DFT results

* A15 Mo3Ge: GGA-PBEsol bulk modulus 259 GPa
* Ag1 Ga1 Sn1 in R3m: GGA-PBEsol energy of formation 0.1 eV per atom
* hexagonal ReB2 in P6_3/mmc: r²SCAN resistivity at 300 K 6 μΩ cm
* zinc-blende AlP in F-43m, +2% uniaxial strain along [001]: PET-OMAD-S (machine-learned potential) energy relative to the unstrained cell 2.073 meV/atom, uniaxial stress, positive in tension 1.642 GPa